Computed values

## SiO2 in C2
HSE06@PBE results
computed band gap: 7.5 eV
experimental value: SiO2 (phase not stated): band gap 9.0 eV (indirect)

## rock-salt AgCl in Fm-3m
GGA-PBEsol results
lattice constant a: 5.449 Å
density: 5.883 g/cm³
mean distance to the nearest neighbour: 2.725 Å
experimental value: a = 5.556 Å (rock salt), density 5.589 g/cm³ (rock salt, 293 K, X-ray)

## NbRbCl6, sheet
GGA-PBEsol results
electron affinity: 5.4 eV

## PdIrFe2 in P4/mmm, tetragonal, -1.6% biaxial strain parallel to (001)
GGA-PBE results
remark: doubtful: the average over energy may be far from the value at the Fermi level itself, and can even change the other way
density of states within about 0.4 eV of the Fermi level: 0.833 states/eV per atom

## bayerite H3AlO3 in P2_1/c, monoclinic, -2% biaxial strain parallel to (100)
PBE+D3(BJ) results
lattice constant a: 4.747 Å
lattice constant b: 8.485 Å
lattice constant c: 4.963 Å
density: 2.672 g/cm³
mean distance to the nearest neighbour: 1.110 Å
shortest distance from O to its first shell of neighbours: 0.981 Å
experimental value: unstrained H3AlO3 (gibbsite, P21/c): density 2.4 g/cm³ (specific gravity)

## RbBr in F-43m, cubic
MACE-MPA-0 (machine-learned potential) results
energy relative to the rocksalt structure: 114.3 meV/atom

## Ge3Sn in P-3m1, +1.6% biaxial strain in the (0001) plane, other dimensions held
GFN1-xTB (tight binding) results
energy relative to the unstrained cell: 5.477 meV/atom
mean in-plane stress, positive in tension: 2.022 GPa

## Zn2Cd2S3Se in P3m1, trigonal, +0.5% strain applied along the [0001] axis
PBE+D4 results
computed band gap: 1.1 eV

## W3MoSe8 in Pmm2, +2.4% uniaxial strain along [010]
PET-OMat-S+D3(BJ) (machine-learned potential) results
energy relative to the unstrained cell: 1.779 meV/atom
uniaxial stress, positive in tension: 1.124 GPa

## TaAuPb2O6 in Fm-3m, cubic
GGA-PBEsol results
computed band gap: 0.0 eV

## LuGdO3 in P3m1, trigonal, in the LaLuO3 lattice
r2SCAN meta-GGA results
largest spin moment on one atom: 6.753 μB

## W3NbS2Se6 in Cm, monoclinic, -0.8% biaxial strain parallel to (001)
GFN1-xTB (tight binding) results
volume: 18 Å³ per atom

## Ir2Pd in I4/mmm
SCAN results
volume: 14 Å³ per atom

## HgTi2N2 in P4mm, tetragonal
GGA-PBEsol results
volume: 16 Å³ per atom

## cubic perovskite MgCsF3, -3% strain applied along the [111] axis
GGA-PBEsol results
volume: 14 Å³ per atom

## VS2, sheet, both in-plane lattice constants changed by +1%
SevenNet-l3i5+D3(BJ) (machine-learned potential) results
energy relative to the unstrained cell: 2.312 meV/atom
mean in-plane stress, positive in tension: 1.280 N/m

## TiZr2HfSi4 in Pm, monoclinic, biaxially strained by +3% in the (001) plane, cell otherwise fixed
PET-OMat-S (machine-learned potential) results
energy relative to the unstrained cell: 30.07 meV/atom
mean in-plane stress, positive in tension: 8.864 GPa

## In5P4As in R3m, rhombohedral, +6.75% shear, axes [0001] and [1-100]
LAK results
hole mass (harmonic mean over directions): 0.194 m_e
energy relative to the unstrained cell: 11.05 meV/atom
shear stress: 1.927 GPa

## InScO3 in R32, rhombohedral, external pressure of 8 GPa
GLLB-SC results
computed smallest direct gap: 5.780 eV

## HgPdBa2O4 in P4/mmm, tetragonal
GGA-PBE results
remark: doubtful
density of states within about 0.2 eV of the Fermi level: 0.251 states/eV per atom

## AlFeBi2O6 in C2/m, monoclinic
r2SCAN meta-GGA results
remark: doubtful
largest spin moment on one atom: 2.357 μB

## La2O3 in P6/mmm, hexagonal, -2% biaxial strain parallel to (0001)
GGA-PBEsol results
strain normal to the (0001) plane: 0.845 %

## SnGeSe2 in P4mm
r2SCAN+rVV10 results
computed band gap: 0.2 eV

## tetragonal Ruddlesden-Popper Hf2Sr3O7 in I4/mmm, tetragonal, external pressure of 4.5 GPa
r2SCAN meta-GGA results
volume: 14 Å³ per atom